DFT results

When Bi₃SbSe₆ (space group P2₁/m) is calculated with r2SCAN+rVV10, the modulus of elasticity in shear is 10 GPa and the Young's modulus (Y) is 28 GPa.
We ran Boltzmann equation in r2SCAN+rVV10 on ordered CdTe₀.₇₅Se₀.₂₅ (space group Pmm2) and found that its relative coherence contribution to the lattice thermal conductivity at 300 K (BTE, r2SCAN) is 2.97 %, its maximum-to-minimum directional phonon thermal conductivity ratio at 300 K from vdW-corrected r²SCAN is 1.1, its κ_lat along the lowest-conductivity axis (T = 300 K, r2SCAN+rVV10) is 3.54 W m-1 K-1, its mean phonon Γ/ω (r2SCAN+vdW, 300 K) is 3.1 % and its isotropic average of the lattice thermal conductivity tensor at 300 K (Boltzmann transport, r2SCAN meta-GGA) is 3.74 W m-1 K-1.
We ran r2SCAN meta-GGA on Tb₂Ni₂In (space group Cmmm) and found that its electrical resistivity due to phonon scattering at 300 K in the direction of highest conductivity (r²SCAN plus any spin-orbit coupling correction) is 13.27 μΩ-cm.
When Ca₃TlN (space group Pm3̄m) is calculated with time-dependent r2SCAN, the position of the main maximum of −Im(1/ε) in TD-DFT is 12.4 eV.
We ran r2SCAN meta-GGA on Sc₃ZnGa₃ (space group C2/m) and found that its total magnetic moment per atom is 0.09 μB/atom.
We ran r2SCAN meta-GGA on the (010) surface of Fe8Co3 (space group C2/m) and found that its E_surf is 2.66 J/m².
In experiments on MgTiO3 (R-3), the density is 3.85 g/cm³ (hexagonal, 298 K). When ilmenite-type MgTiO₃ is calculated with r2SCAN meta-GGA, the mass per unit volume is 3.91 g cm⁻³, the energy relative to competing phases is -20 meV/atom and the E_coh per atom is 6.22 eV per atom.
When CuNiMnO₄ (space group Imma) is calculated with r2SCANh, the theoretical band gap is 0.88 eV.
When Ca₅ZnO₆ (space group C2/m) is calculated with r2SCAN meta-GGA, the total magnetic moment per atom is 0.00 μB/atom.
When the CsCl-type ScCo(110) surface is calculated with r2SCAN meta-GGA, the electron work function is 4.20 eV.
We ran r2SCAN meta-GGA on V₃Mn₃Si₂ (space group R3m) and found that its highest magnetic moment on any atom is 1.57 Bohr magnetons, its volume magnetization μ0M is 0.49 T and its Fermi-level spin polarization magnitude is 100 %.
When CuAl₃As₂Te₂ (space group P4̄m2) is calculated with HSE06 hybrid DFT, the lattice contribution to the a-axis thermal conductivity at 300 K (HSE06 + BTE) is 15.67 W m-1 K-1, the HSE06-BTE κl ∥ b at 300 K is 15.67 W m-1 K-1, the κL,c (300 K, BTE, HSE06) is 7.53 W m-1 K-1, the Λ at κ_cum/κL = 0.5 (HSE06 phonon BTE, 300 K) is 88.0 nm, the directionally averaged lattice thermal conductivity κL of the isotopically pure crystal at 300 K from the HSE06 phonon BTE is 13.30 W m-1 K-1 and the relative weight of the four-phonon channel in the scattering of phonons that carry heat, from HSE06-based Boltzmann transport at 300 K is 15.3 %.
We ran AMSET without the carriers' screening of phonons (r2SCAN's bands fitted to HSE06's, with spin-orbit coupling) on chalcopyrite MgSnSb₂ and found that its relative contribution of polar optical phonons to hole scattering in the pure crystal at 600 K is 86 %, its thermoelectric power factor (PF) anisotropy ratio, best/worst axis, with hole doping optimized for the best axis (AMSET, T = 600 K) is 1.0, its peak thermoelectric power factor (PF) for holes along the most favorable axis calculated with AMSET at 600 K is 27.3 μW/(cm K²), its σ (p = 10¹⁹ cm⁻³, 600 K, AMSET) is 127 S/cm and its AMSET-calculated mobility at 600 K for a hole concentration of 10¹⁹ cm⁻³ is 79 cm²/(V s).
When the Tb₂Rh₆Si(111) surface (space group Fm3̄m) is calculated with r2SCAN meta-GGA, the electron work function is 4.30 eV.
When Hf₂Au (space group I4/mmm) is calculated with r2SCAN, from the Fermi surface, the ⟨ħω_p⟩ is 3.80 eV.
We ran r2SCAN with independent particles and HSE06's gap, at long wavelengths on Ga₂Te₃ (space group Cc) and found that its static birefringence Δn (IPA) is 0.089 and its static refractive index in the independent-particle approximation is 3.09.
We ran r2SCAN meta-GGA on Ca₃MnO₄ (space group C2/m) and found that its mass per unit volume is 3.83 g cm⁻³, its energy relative to competing phases is 35 meV/atom and its E_coh per atom is 5.46 eV per atom.
We ran r2SCAN meta-GGA on the Ti₁₀O₁₃(205) surface (space group C2/m) and found that its E_surf is 1.05 J/m².
We ran r2SCAN+rVV10 on ordered CaTe₀.₇₅S₀.₂₅ (space group P4/mmm) and found that its cell volume per atom is 29.8 Å^3/atom.
We ran DFT (PBEsol) on TiNi₂ (space group Fd3̄m) and found that its formation energy is -0.38 eV per atom.
We ran r2SCAN meta-GGA on the HoIrSi₃(110) surface (space group I4mm) and found that its E_surf is 1.49 J/m².
When the (11-3) surface of Sr2Ca3Bi4 (space group P21/c) is calculated with r2SCAN+rVV10, the electron work function is 3.46 eV.
We ran r2SCAN, static, by perturbation theory on struvite-type TlMgPO₄·6H₂O and found that its largest zero-frequency second-harmonic coefficient d for co-polarized fields is 1.85 pm/V and its powder average of the second-order non-linear coefficient d at zero frequency is 1.12 pm/V.
When the ordered Ga₀.₁₂₅Al₀.₈₇₅N(010) surface (space group Cm) is calculated with r2SCAN meta-GGA, the E_surf is 3.30 J/m².
Experimentally, KNO3 (Pnma) has a formation enthalpy of -117.76 kcal/mol (niter, 298 K). When niter (KNO₃) is calculated with r2SCAN meta-GGA, the formation energy is -1.06 eV per atom.
When orthorhombic Sr2Si (space group Pnma) is calculated with r2SCAN+rVV10, the total magnetic moment per atom is 0.00 μB/atom.
When Tb₂MgTiO₆ (space group P2₁/c) is calculated with r2SCANh, the static relative permittivity is 22.3.
When Li₃MgGa₂ (space group P6₃/mmc) is calculated with r2SCAN meta-GGA, the bulk modulus B is 34 GPa.
When zinc-blende ZnO is calculated with r2SCAN+rVV10, an upper bound, the ferroelectric double-well depth is 0.0 meV/atom and the polarisation reversal barrier is 0.0 meV/atom.
When Ru2Ge3 (Pbcn) is measured, the band gap is 0.52 eV (low-temperature, thermal gap). We ran HSE06 hybrid DFT on Ru2Ge3 (space group Pbcn) and found that its theoretical smallest direct gap is 0.87 eV.
When the CuP₃O₉(011) surface (space group P2₁2₁2₁) is calculated with r2SCAN+U, the E_surf is 0.56 J/m².
We ran r2SCAN+rVV10 on LiAlTe₂ (space group I4̄2d) and found that its modulus of elasticity in shear is 14 GPa and its Young's modulus (Y) is 37 GPa.